DFT results

Q: What does r2SCAN ΔSCF on r2SCAN+rVV10 geometries give for a C atom (in a molecule with no bond to the surface; bonded to H and 2 C; one of 4 alike) of intact adsorbed benzotriazole on NH2- and NH-covered beta-phase Si3N4(0001) (6.0 and 6.0 per nm², respectively) (adsorption density 0.67 nm⁻²) (remark: not checked against measurements)?
A: The core-level C 1s binding-energy shift (relative to C bonded to H and 2 C in gaseous benzotriazole, a mean over 4 such atoms) is -1.52 eV, the initial-state part of the C 1s shift (relative to C bonded to H and 2 C in gaseous benzotriazole, a mean over 4 such atoms) is -0.66 eV and the final-state (screening) part of the C 1s shift (relative to C bonded to H and 2 C in gaseous benzotriazole, a mean over 4 such atoms) is -0.86 eV.

Task: estimate the BEEF-vdW on rescaled rev-vdW-DF2 geometries result for Zr substituted for one Ta atom 3.7 Å beneath the N-terminated (10-11) surface of ε-TaN (remark: the same calculation in rev-vdW-DF2 missed its lab check on pure metals).
Answer: E_sub (Zr replacing Ta, solid Zr and Ta as references) -1.12 eV

Q: What does HSE06 ΔSCF on r2SCAN+rVV10 geometries give for a surface Al atom (bonded to 3 N, and to C of the adsorbate; level with the adsorbate-free surface's top heavy atom) beside intact adsorbed CF2 on pristine AlN(10-10) (adsorption density 1.08 nm⁻²) (remark: its lab check passed, but had no case like this; at best metastable, as a reacted form is lower)?
A: The XPS chemical shift of Al 2p3/2 from the substrate component is 0.03 eV.

Q: What does PBEsol on HSE06 geometries give for a defect pair of a Si-on-Hf substitution and a H interstitial in HfO2 in Pca21 (charge 0, spin 1/2, about C1 symmetry, nucleus: O with 3 Hf at 2.06 to 2.13 Å, 2.78 Å from the atom with the most spin) (remark: this charge is never the stable one; the electron may be partly the host's own)?
A: The isotropic hyperfine interaction with the oxygen-17 nucleus is -16.8 MHz, the uniaxial hyperfine constant b of the oxygen-17 nucleus (A∥ = a + 2b) is -3.82 MHz, the ¹⁷O quadrupolar coupling constant CQ is 1.35 MHz and the ∫(ρ↑ − ρ↓) dV over the atom's Voronoi cell is 0.035 electrons.

Task: estimate the DFT-r2SCAN result for Y diffusing by the vacancy mechanism in CoSi2 in Fm-3m (Co-substitutional, in a pair with V_Co, rich limits at Δμi = 0 or zero vacancy formation energy, whichever is reached first, without other compounds) (remark: this method missed its lab check; diffusion in real samples may be far faster).
Answer: activation energy of diffusion with equilibrium vacancies, Co-rich 3.31 eV and activation energy of diffusion with equilibrium vacancies, Si-rich 2.08 eV

Task: estimate the optB88-vdW//rev-vdW-DF2 result for the reaction IrF6* → IrF5* + F* on Si-terminated IrSi(011) (axes b < a < c) precovered with 7.6 Si per nm² (slab area 1.57 × 10⁻¹⁴ cm² per cell) (remark: the same calculation in rev-vdW-DF2 missed its lab check on clean surfaces' barriers; the surface itself rearranges; further bonds break past the saddle).
Answer: TS energy vs. gas-phase reactant -6.12 eV

Task: estimate the ωB97M-V/SMD//B3LYP-D4 result for the second transition state in the aqueous cleavage of the Si-O bond of Si-OH at a corner of the cube Si8O12, whose other corners bear H (a cluster model of SiO2) by HF2⁻ (3 further explicit waters, etchant at 1 mol/L, associative path; at this point: 2 H transfers).
Answer: Wiberg bond index of the Si–O bond to the leaving group 0.61, central Si atomic charge (IAO) 1.93 e and leaving-oxygen IAO charge -0.77 e

Q: What does RPBE give for Ca segregant at the Σ3 (111)[1-10] STGB in bcc Mo (one solute per 0.69 nm² of boundary area) (remark: the same calculation in r2SCAN missed its lab check)?
A: The lowest segregation energy, referenced to a substitutional site in bulk Mo (negative values favour segregation) is -1.19 eV.

Q: What does r2SCAN+rVV10 give for the band of the bend of OH bonded to two Al (the highest in wavenumber of 3 such; one mode per cell) at the reacting site after the step O-SiMe3* + Al2Me6 → O-Al2Me5* + SiMe4 (earlier: SiMe3(NMe2) binds at O-H and loses NMe2 as HNMe2) on surface-hydroxylated α-Al2O3(0001) with bridge-bonded OH at an areal density of 15.3 nm⁻² (computational cell 1.4 nm² in area) (remark: such values missed their lab check in r2SCAN+rVV10; the product may have lower forms)?
A: The wave number (harmonic) is 1032 cm-1 and the harmonic frequency with H replaced by D is 764 cm-1.

Task: estimate the RPBE//r2SCAN+rVV10 result for the reaction Zn-O-H* + ZnEt2 → Zn-O-ZnEt* + C2H6 (next cycle's ligand exchange; following O-H* + ZnMe2 → O-ZnMe* + CH4 and then O-ZnMe* + H2O → O-Zn(OH)* + CH4; the grafted Zn is bonded to one O and one OH of the surface) on α-cristobalite SiO2(101) with a single-silanol surface concentration of 4.9 × 10¹⁴ cm⁻² (simulation box cross-sectional area: 1.63 nm2) (remark: r2SCAN+rVV10 missed its lab check on barriers; a barrierless path may exist; the reference surface relaxed to a lower form).
Answer: activation energy Ea measured from the adsorbed state 0.81 eV, ΔETS (vs. separated reactants) 1.38 eV, reverse activation barrier Ea,r with respect to the adsorbed products 1.77 eV and overall barrier height including desorption, max(Ej − Ei) over all states i and later states j 1.38 eV

Task: estimate the DFT-r2SCAN result for an O atom (bonded to 2 Ga and 1 Zn; 2.79 Å from the defect) at an O vacancy holding one H (charge -1; as H on metal; the missing O was bonded to 2 Ga and 1 Zn; nearest metals Ga at 1.5 Å, Ga at 1.7 Å, Zn at 2.1 Å, Zn at 3.2 Å and Zn at 3.4 Å) in amorphous In-Ga-Zn oxide (In:Ga:Zn = 1:1:2) (remark: such values missed their lab check; a learned potential made the glass; metals trap two of the electrons, and in HSE06 such forms are almost never as stable as charge +1).
Answer: C_Q (e²qQ/h) of ¹⁷O 5.04 MHz and η (EFG) 0.43

Task: estimate the LC-ωPBE-D3(BJ)/SMD//B3LYP-D4 result for the cleavage of the Ge-H bond of GeH(SiH3)2-H (a cluster model of SiGe) by HF with H3O⁺ in aqueous solution (1 M pre-complexed etchant, +3 explicit H2O, direct reaction, no adduct formed) (remark: this method missed its lab check).
Answer: Gibbs free energy of the reactant complex relative to the separated reactants at 25 °C 33.0 kJ mol⁻¹, ΔG‡ vs. separated reactants (Ge–F formation, Ge–H cleavage, 3 H transfers, 25 °C) 142.2 kJ mol⁻¹ and ΔG(separated reactants → product complex) at 25 °C 25.8 kJ mol⁻¹

Task: estimate the r2SCAN with semicore states result for an O atom (bonded to 2 Ga and 1 Zn at 1.84 to 1.89 Å) in gallium zinc oxide (amorphous, 1 Ga per 2 Zn) (defect-free, melt-quenched sample 4) (remark: such values missed their lab check; a learned potential made the glass).
Answer: C_Q (e²qQ/h) of ¹⁷O 4.98 MHz

Q: What does HISS give for V_O near the a-La2O3/a-SiO2 interface (2-coordinated site (all Si) in amorphous SiO2, 3.3 Å away from interface 2) (remark: one site in one model; shallow levels aren't counted; a nearby site is lower; a lower state of another sort isn't counted)?
A: The preferred charge state for a Fermi level at the valence band top of amorphous La2O3 is 2 e and the defect charge state with the Fermi level at the conduction band edge of amorphous La2O3 is 0.00 e.

Q: What does r2SCAN ΔSCF on r2SCAN+rVV10 geometries give for a surface Pt atom (bonded to 9 Pt, and to C of the adsorbate; 0.1 Å above the adsorbate-free surface's top heavy atom; one of 2 alike) beside the adsorbed product of the step Ni(CO)4 → Ni(CO)3* + CO* on clean Pt(111) (adsorption density 0.94 nm⁻²) (remark: its lab check passed, but had no case like this; the program warned about the relaxation's electronic state; the product may have lower forms)?
A: The EB(Pt 4f7/2) (EF = 0, calibrated to one experimental line) is 71.23 eV, the XPS chemical shift of Pt 4f7/2 from the substrate component is 0.17 eV, the initial-state component of the Pt 4f7/2 binding energy shift with respect to the substrate line is -0.17 eV and the Pt 4f7/2 final-state shift vs. the substrate line is 0.34 eV.

Q: What does r2SCAN+rVV10 on rescaled r2SCAN geometries give for the bound Cl–vacancy pair, with the vacancy on the Si site, in ZrSi2 in Cmcm (energetically most favorable Si site) (remark: not checked against measurements; includes the vacancy's move to another kind of site)?
A: The base-10 logarithm of the number of vacancies per host atom needed to bind half of the chlorine atoms at 100 °C is -50.2, the base-10 logarithm of the number of vacancies per host atom needed to bind half of the chlorine atoms at 400 °C is -27.9 and the base-10 logarithm of the number of vacancies per host atom needed to bind half of the chlorine atoms at 800 °C is -17.5.

Task: estimate the RPBE//rev-vdW-DF2 result for the loss of one H atom from adsorbed HCOOH to the Ir(111) surface, leaving HCOO* and H*, at a CO precoverage of 3.9 per nm² (slab area 1.03 × 10⁻¹⁴ cm² per cell) (remark: the reactant is unbound in this method, so this means little).
Answer: energy barrier for the surface reaction from the adsorbed initial state 0.52 eV

Task: estimate the DD-RSH-CAM result for an In-on-Zn substitution in ordered ZnSe0.25S0.75 in P-43m (chemically ordered alloy).
Answer: distance between In and its nearest neighbor S in the +1 charge state 2.45 Å, In off-site displacement, q = +1 0.03 Å, distance between In and its nearest neighbor S in the -1 charge state 2.65 Å and In off-site displacement, q = -1 0.86 Å

Task: estimate the LAK on r2SCAN geometries result for an O atom (bonded to 1 In and 2 Ga; 3.96 Å from the defect) at an O vacancy holding one H (charge -1; as H on metal; the missing O was bonded to 1 In, 1 Ga and 2 Zn; nearest metals Zn at 1.8 Å, Zn at 1.9 Å, Ga at 2.1 Å, In at 2.4 Å and In at 3.4 Å) in amorphous In-Ga-Zn oxide (In:Ga:Zn = 2:3:1) (remark: such values missed their lab check; a learned potential made the glass; metals trap two of the electrons, and in HSE06 such forms are almost never as stable as charge +1).
Answer: C_Q (e²qQ/h) of ¹⁷O 5.22 MHz

Task: estimate the DFT-r2SCAN result for ZnO (P63mc) with Re on 2.78% of the Zn sites (1.2×10²¹ cm⁻³) (periodic array of neutral dopants, at the undoped r2SCAN lattice, site symmetry 1, no spin-orbit coupling) (remark: not checked against measurements; another form is close in energy, and other methods may prefer it).
Answer: mean energy of the majority-spin Re d level in the conduction band relative to the VBM 3.17 eV, minimum energy of the spin-majority Re d level in the CB, measured from the valence band maximum 3.05 eV, top of the rhenium d level, majority spin, in the conduction band, above the valence band edge 3.30 eV, filling fraction of the majority-spin Re d state in the conduction band 0.0 % and Re character of the majority spin Re d-derived conduction-band level 54 %

Q: What does r2SCAN on HSE06 geometries give for Bi on Zr's site in monoclinic ZrO2 in P21/c (charge 0, spin 1/2, about C1 symmetry, nucleus: O with 3 Zr at 2.16 to 2.27 Å and 1 Bi at 2.28 Å, 2.28 Å from the atom with the most spin) (remark: this charge is never the stable one; in a test radical the isotropic part was over 25% off the all-electron value)?
A: The isotropic hyperfine interaction with the oxygen-17 nucleus is -28.4 MHz and the uniaxial hyperfine constant b of the oxygen-17 nucleus (A∥ = a + 2b) is -15.3 MHz.

Task: estimate the DFT-r2SCAN result for a Ga-on-Zn substitution in ordered Mg0.125Zn0.875Se in F-43m (ordered alloy, 24g site, CN = 4 (Se), mean bond 2.46 Å) (remark: this charge state isn't settled).
Answer: distance between Ga and its nearest neighbor Se in the 0 charge state 2.57 Å and Ga off-site displacement, q = 0 0.08 Å

Q: What does DFT-HSE06 give for monoclinic (P21/c) Hf0.5Zr0.5O2 with Ga on 3.12% of the cation sites and P on 3.12% of the cation sites (stress-free, one quasi-random Hf15Zr15GaPO64 cell) (remark: not checked against measurements)?
A: The direction-averaged optical permittivity is 4.31.

Q: What does DFT-HSE06 give for interstitial H (charge 0; as H on metal; nearest metals Zn at 1.7 Å, Zn at 1.7 Å, Zn at 2.4 Å, Zn at 2.7 Å and Zn at 2.8 Å) in indium zinc oxide (amorphous, 1 In per 5 Zn) (remark: not checked against measurements; a learned potential made the glass)?
A: The energy gained per defect on disproportionation into the two neighbouring charge states, positive if this form is never stable, hydride only at -1 is 2.04 eV.

Task: estimate the harmonic transition-state theory on RPBE//rev-vdW-DF2 result for the reaction Rh(MeCp)(chd)* → Rh(chd)* + (MeCp)* on Rh(211) (chd: 1,3-cyclohexadiene) (remark: an adsorbate's ring lies on the surface, and has nearly left its metal; no saddle, as the path falls straight to the products).
Answer: log10(k1/s⁻¹), forward step, T = 200 °C 13.0, log10(k1/s⁻¹), forward step, T = 300 °C 13.1 and log10(k1/s⁻¹), forward step, T = 400 °C 13.1

Q: What does r2SCAN on r2SCAN+rVV10 geometries give for a surface N atom (bonded to 3 Ga, and to Al of the adsorbate; 0.1 Å above the adsorbate-free surface's top heavy atom; one of 2 alike) beside reacted AlEt3 (split into C2H5Al (on Ga and N) and 2 × C2H5 (on Ga)) on pristine GaN(10-10) (adsorption density 1.01 nm⁻²) (remark: other products may be lower)?
A: The ground-state q_Bader(N) is -1.83 e, the final-state Bader charge of N, including the core-hole charge is -1.47 e and the max–min spread in initial-state N 1s chemical shifts among like atoms is 0.09 eV.

Q: What does ωB97M-V//ωB97X-D3(BJ) give for the gas-phase protolysis Ti(N(CH3)2)2Cl2 + HCOOH → Ti(N(CH3)2)(HCOO)Cl2 + HN(CH3)2 (remark: this method missed its lab check on transition metals' reaction enthalpies)?
A: The molar reaction enthalpy ΔrH at T = 298 K is -38.9 kJ mol⁻¹, the reaction Gibbs energy ΔrG at 100 °C and 1 bar is -35.6 kJ mol⁻¹, the reaction Gibbs energy ΔrG at 200 °C and 1 bar is -34.9 kJ mol⁻¹, the reaction Gibbs energy ΔrG at 300 °C and 1 bar is -34.3 kJ mol⁻¹ and the reaction Gibbs energy ΔrG at 400 °C and 1 bar is -33.7 kJ mol⁻¹.

Task: estimate the r2SCAN-D4//ωB97X-D3(BJ) result for the gas-phase ion-pair formation e⁻ + NbPhF4 → NbPhF3⁺ + F⁻ + e⁻ (remark: not checked against measurements).
Answer: thermodynamic threshold energy at 0 K 9.11 eV

Q: What does PBE0-D3(BJ)/SMD//B3LYP-D4 give for the wet-etch step in which HF in water breaks the Al-N bond of the AlN cluster model AlF2(H2O)-NHAl(OH)2(H2O) (with 3 extra explicit water molecules and 1 M etchant, route where the new group first attaches to the metal) (remark: this method missed its lab check; includes the metal's uptake of water; the metal may hold too few waters; forms with a further bridge, which can be much lower, were left out)?
A: The Gibbs free energy of the reactant complex relative to the separated reactants at 25 °C is -14.7 kJ mol⁻¹, the ΔG‡(TS1) vs. separated reactants (Al–F formation, 25 °C) is 12.9 kJ mol⁻¹, the relative free energy of the pre-cleavage intermediate carrying a new non-aqua ligand on the metal (25 °C, sum of isolated reactants set to zero) is -28.4 kJ mol⁻¹, the G_rel of transition state 2 (H transfer and Al–N bond rupture, 25 °C, zero at the isolated reactants) is 10.7 kJ mol⁻¹ and the ΔG(separated reactants → product complex) at 25 °C is -85.6 kJ mol⁻¹.

Task: estimate the LC-ωPBE result for a Si dangling bond (backed by two Si and one Ge, a centre of the Pb family) near the interface of SiO2/Si0.75Ge0.25(001) strained to Si (0.9 Å into the Si0.75Ge0.25 from interface 1, total charge 0, reaction: Si• + H2 → Si-H + H) (remark: one path at one site in one model; the same calculation in HSE06 missed its lab check).
Answer: reaction energy referenced to isolated reactants, with the products fully separated 0.94 eV

Q: What does DFT-r2SCAN give for a N_3≡Ge configuration, Ge substituting for the dangling-bond Ga, near the interface of SiO2 on the polar GaN faces (Ga-face GaN(0001)/SiO2, interface no. 1, 0.6 Å on the GaN side) (remark: one site in one model; shallow levels aren't counted; the defect moves or rebonds away from this site)?
A: The equilibrium charge state with EF = E_VBM of GaN is 2 e and the stable defect charge state at EF = EC of GaN is 0.00 e.

Task: estimate the HSE06//r2SCAN+rVV10 result for Co adatom on monolayer WS2, biaxial tensile strain ε = 1.5%, single-adatom limit (remark: the same calculation in r2SCAN+rVV10 missed its lab check on barriers).
Answer: hopping barrier along the easiest diffusion direction 0.664 eV